Computed values

formula & symmetry & case & method & remark & result \\
\hline
Mn2CoZn & P4mm & - & HSE06 & - & density of states N(E) averaged over approximately EF ± 0.2 eV 0.315 states/eV per atom; spin polarization P close to the Fermi level -25.74 %; maximum atom-resolved spin moment 4.508 μB \\
HfZr3In2 & P-3m1 & - & PBEsol & - & longitudinal sound speed in the polycrystalline material 4.505 km/s; transverse sound velocity vt of the polycrystalline aggregate 2.410 km/s; Debye temperature from elastic constants 288.4 K \\
Zn2TiSnO6 & R3 & - & WC & - & computed E_gap 2.7 eV \\
Nb2WSi6 & C222 & - & r2SCAN & - & average volume per atom 14 Å3/atom \\
Mg2Zn2S3Te & P3m1 & - & HSE06 & - & lowest Γ-point phonon frequency excluding acoustic modes (imaginary reported as negative) 40.79 cm-1 \\
Cu2ZnCdV2O8 & C2/m & (001) plane strained biaxially by +3% & vdW-DF3-opt2 & - & computed direct band gap 1.405 eV \\
LaPt2Ge2 & I4/mmm & - & GAM & - & average volume per atom 20 Å3/atom \\
IrCuPt4 & I422 & - & r2SCAN & - & average volume per atom 15 Å3/atom \\
K2Na2HgAs2 & R-3m & - & PBEsol+SOC & - & Debye temperature from elastic constants 133.5 K \\
AuCuZnAl & F-43m & - & r2SCAN & - & crystal density 10.24 g/cm3; average nearest-neighbor distance 2.648 Å; unit-cell edge length a 6.116 Å; ⟨dNN⟩ (Au site, 8-fold coordination) 2.648 Å \\
KRb3Cl4F4 & Amm2 & - & HSE06 & - & mean nearest-neighbour (NN) distance of potassium for a coordination number of 5 2.768 Å \\
Ba3Sr2CaSi2Cl4 & C2 & - & PET-OMat-S (machine-learned potential) & - & Hill shear modulus 13.31 GPa; VRH-averaged elastic modulus E 32.99 GPa; maximum zone-centre vibrational frequency of the computational cell 238.6 cm-1; energy relative to the composition-weighted average of Ba2SrSiCl2 and SrCa2SiCl2 in their Immm forms 5.984 meV atom⁻¹; ν_VRH 0.240; longitudinal sound speed in the polycrystalline material 3.406 km/s \\
ZrIn2Al & I-4m2 & - & HSE06 & - & formation energy from the elements -0.3 eV per atom \\
V3Cu2 & I4/mmm & - & HSE12s & - & computed E_gap 0.0 eV \\
NBrCl & P-1 & - & r2SCAN+D3(BJ) & doubtful & directionally averaged hole effective mass (harmonic mean) 1.708 m_e \\
BiGaO2S & P4mm & - & PBEsol & - & computed E_gap 1.3 eV \\
AgTlTe & Pnma & (001) biaxial strain, ε∥ = +1.6%, ε⊥ = 0 & r2SCAN & - & total energy per atom referenced to zero strain 3.595 meV atom⁻¹; half-trace of the in-plane stress tensor (compression negative) 1.208 GPa \\
Al4NAs2P & P3m1 & - & HSE06 & - & lowest Γ-point phonon frequency excluding acoustic modes (imaginary reported as negative) 58.21 cm-1 \\
ordered Mg0.5Hg0.5S & R-3m & - & HSE06 & - & formation energy from the elements -0.9 eV per atom \\
CsCd2GaSe4 & I-42m & - & r2SCAN & - & computed direct band gap 0.596 eV \\
ordered Rb1.75Li0.25O & P-43m & - & r2SCAN & - & average volume per atom 24 Å3/atom \\
TaW2 & Cmme & - & PBEsol & - & ρ(300 K) 7 uOhm cm \\
CaLaAu4 & Imm2 & - & HSE06 & - & computed E_gap 0.0 eV \\
TiTaW4 & Cmmm & - & EAM (force field) & - & bulk modulus B0 241 GPa \\